First-principles data

Within r2SCAN meta-GGA, monoclinic NbVMoO₈ [Cm] (uniaxial ε_[001] = +2%, ε⊥ = 0) is found to have a mean nearest-neighbour (NN) spacing of 1.777 Å, a smallest first-neighbour distance of vanadium of 1.604 Å and a longest V–neighbour distance in the first coordination sphere of 1.729 Å.
Within DFT (PBEsol), a nanosheet of SnGeSe₄ (in-plane strain: +1.2%, biaxial) is found to have a mean nearest-neighbour (NN) spacing of 2.601 Å, a vertical distance between the top and bottom atoms of 3.091 Å, a smallest first-neighbour distance of germanium of 2.571 Å and a longest Ge–neighbour distance in the first coordination sphere of 2.600 Å.
rhombohedral Ga₄AlP₂Sb₃ [R3m] (using the Ga₄AlAs₂Sb₃ cell parameters) was studied in DFT (PBEsol), where its mean nearest-neighbour (NN) spacing equals 2.508 Å and its mean distance between the phosphorus site and the 4 closest atoms equals 2.490 Å.
Within DFT (PBEsol), rhombohedral TaZrCN [R3m] (using the TaNbCN cell parameters) is found to have a mean nearest-neighbour (NN) spacing of 2.186 Å and a mean distance between the zirconium site and the 6 closest atoms of 2.249 Å.
A nanosheet of TiReS₄ was studied in DFT (PBEsol), where its mean nearest-neighbour (NN) spacing equals 2.371 Å, its vertical distance between the top and bottom atoms equals 3.076 Å, its a equals 3.157 Å, its unit cell dimension b equals 5.555 Å and its mean distance between the titanium site and the 6 closest atoms equals 2.401 Å.
Within DFT (PBEsol), cubic Ta₆PtAl [Pm3̄] (using the Mo₆PtAl cell parameters) is found to have a mean nearest-neighbour (NN) spacing of 2.541 Å and a mean distance between the tantalum site and the 14 closest atoms of 2.872 Å.
Within DFT (PBEsol), TaW7 [C2/m] (-2.25% biaxial strain in the (001) plane, other dimensions held) is found to have a mean nearest-neighbour (NN) spacing of 2.669 Å, a smallest first-neighbour distance of tungsten of 2.663 Å and a longest W–neighbour distance in the first coordination sphere of 2.743 Å.
Within DFT (PBEsol), rhombohedral Hf₂Ta₃C₅ [R3̄m] (ε_biax = +2% in the (0001) plane, all other strains zero) is found to have a mean nearest-neighbour (NN) spacing of 2.269 Å, a smallest first-neighbour distance of tantalum of 2.255 Å and a longest Ta–neighbour distance in the first coordination sphere of 2.262 Å.
Within DFT (PBEsol), orthorhombic CsRbAl₂BrCl₅ [Imm2] (using the CsRbTl₂BrCl₅ cell parameters) is found to have a mean nearest-neighbour (NN) spacing of 2.545 Å and a mean distance between the aluminum site and the 6 closest atoms of 2.813 Å.
Within DFT (PBE), orthorhombic HfZr₂NbO₈ [Pmm2] (ε_biax = +3.6% in the (001) plane, all other strains zero) is found to have a mean nearest-neighbour (NN) spacing of 2.097 Å, a smallest first-neighbour distance of oxygen of 2.080 Å and a longest O–neighbour distance in the first coordination sphere of 2.107 Å.
Within DFT (PBEsol), cubic ZrFe₂ [Fd3̄m] (using the ZrV₂ cell parameters) is found to have a mean nearest-neighbour (NN) spacing of 2.716 Å and a mean distance between the iron site and the 6 closest atoms of 2.568 Å.
WVSe2Te2 [P3m1] (on the lattice of WMoSe2Te2) was studied in rev-vdW-DF2, where its mean nearest-neighbour (NN) spacing equals 2.586 Å and its mean distance between the vanadium site and the 6 closest atoms equals 2.593 Å.
Within rev-vdW-DF2, beta-tin monosulfide (uniaxial ε_[001] = +2.4%, ε⊥ = 0) is found to have a mean nearest-neighbour (NN) spacing of 2.597 Å, a smallest first-neighbour distance of sulfur of 2.597 Å and a longest S–neighbour distance in the first coordination sphere of 2.940 Å.
Within DFT (PBEsol), tetragonal barium manganese arsenide (BaMn₂As₂) [I4/mmm] (ε_biax = +3% in the (110) plane, all other strains zero) is found to have a mean nearest-neighbour (NN) spacing of 2.669 Å, a smallest first-neighbour distance of arsenic of 2.479 Å and a longest As–neighbour distance in the first coordination sphere of 2.479 Å.
ZnCr2O4 [I41/amd] (+2.25% biaxial strain in the (001) plane, other dimensions held) was studied in DFT (PBEsol), where its mean nearest-neighbour (NN) spacing equals 1.997 Å, its smallest first-neighbour distance of chromium equals 1.998 Å and its longest Cr–neighbour distance in the first coordination sphere equals 2.009 Å.
Within DFT (PBEsol), monoclinic HfZr₄N₅ [C2/m] (using the HfTi₄N₅ cell parameters) is found to have a mean nearest-neighbour (NN) spacing of 2.123 Å and a mean distance between the zirconium site and the 6 closest atoms of 2.144 Å.
Within DFT (PBEsol), orthorhombic ScTaIn₂As₂ [F222] (ε_biax = +2.25% in the (001) plane, all other strains zero) is found to have a mean nearest-neighbour (NN) spacing of 2.809 Å, a smallest first-neighbour distance of arsenic of 2.809 Å and a longest As–neighbour distance in the first coordination sphere of 3.136 Å.
SrZnSi3 [I4mm] (on the lattice of SrAuSi3) was studied in DFT (PBE), where its mean nearest-neighbour (NN) spacing equals 2.680 Å and its mean distance between the zinc site and the 5 closest atoms equals 2.561 Å.
tetragonal CaSrTi₂O₆ [P4mm] (ε_biax = +3% in the (001) plane, all other strains zero) was studied in DFT (PBE), where its mean nearest-neighbour (NN) spacing equals 2.048 Å, its smallest first-neighbour distance of strontium equals 2.639 Å and its longest Sr–neighbour distance in the first coordination sphere equals 3.116 Å.
rhombohedral lutetium chromite (LuCrO₃) [R3̄] (using the LaCrO₃ cell parameters) was studied in DFT (PBE), where its mean nearest-neighbour (NN) spacing equals 2.068 Å and its mean distance between the lutetium site and the 3 closest atoms equals 2.181 Å.
monoclinic V₃MoNi₈ [C2/m] (applied [001]–[010] shear of +3.6%) was studied in DFT (PBEsol), where its mean nearest-neighbour (NN) spacing equals 2.464 Å, its smallest first-neighbour distance of nickel equals 2.455 Å and its longest Ni–neighbour distance in the first coordination sphere equals 2.576 Å.
RhNi [R-3m] was studied in DFT (PBEsol), where its mean nearest-neighbour (NN) spacing equals 2.565 Å, its a equals 2.613 Å, its lattice parameter c equals 12.45 Å and its mean distance between the rhodium site and the 12 closest atoms equals 2.589 Å.
Within DFT (PBEsol), scheelite-type KO₄I (remark: doubtful) is found to have a mean nearest-neighbour (NN) spacing of 1.980 Å and a mean distance between the iodine site and the 4 closest atoms of 1.822 Å.
Within DFT (PBEsol), rhombohedral V₂Re₃CoGa₂ [R3m] (using the V₂Mn₃CoGa₂ cell parameters) is found to have a mean nearest-neighbour (NN) spacing of 2.424 Å and an average Re-site bond length (first coordination sphere) of 2.550 Å.